Computed values

Calculations on intermetallic NiIn2 [Fddd, #70] (slab: large) with r2SCAN (remark: +1.02 eV on another face) yield a r²SCAN adsorption energy difference ΔE_H* − ΔE_S* of 1.22 eV.
Calculations on intermetallic LaCu11Ga [C2/m, #12] with r2SCAN (remark: +1.54 eV on another face) yield a r²SCAN adsorption energy difference ΔE_H* − ΔE_S* of 1.93 eV.